Simulation summary

At the r2SCAN level, Al2BiSb [Pmc21] shows a density of 5.19 g/cm³, an energy above competing phases of 13 meV/atom and a cohesive energy of 3.13 eV/atom.
At the r2SCAN level, the (001) LaLuSb surface [I4/mmm] shows a surface energy of 0.7 J/m2.
At the r2SCAN+rVV10 level, potassium tellurate(IV) [P-3] shows a mean electron effective mass of 1.24 m_e.
According to r2SCAN, K4Ce3O7(O2) [Cm] has a hole self-trapping energy of 1.02 eV and a depth of the self-trapped hole's level of 2.10 eV.